Mg3CdZn4O8 (P3m1); DFT (PBEsol); mean electron mass 0.21 m_e
Ga<sub>4</sub>AlP<sub>5</sub> (Imm2); revPBE (remark: doubtful); mean electron mass 0.35 m_e